Calculated properties

1. Zr2PdAl3 [R-3m], +3% uniaxial strain along [1-100]: optB88-vdW V/N 18 Å^3/atom
2. Al3CuLa3Ge2 [P-62m]: PBEsol V/N 22 Å^3/atom